- Mo3 N2 Ti1 in Imm2: PET-OMAD-S (machine-learned potential) energy of formation -0.72 eV/atom
- In1 N2 Sc1 in R-3m: PBE energy of formation -0.77 eV/atom